DFT results

Crystal; Space group; Method; Average volume of nitrogen atoms by Bader partitioning [Å³]; Average volume of hydrogen atoms by Bader partitioning [Å³]; Average volume of thulium atoms by Bader partitioning [Å³]; Average volume of carbon atoms by Bader partitioning [Å³]; Average volume of oxygen atoms by Bader partitioning [Å³]
C30H30N2O16Tm2; P-1; r2SCAN+rVV10; 11.4; 5.5; 11.7; 9.1; 15.7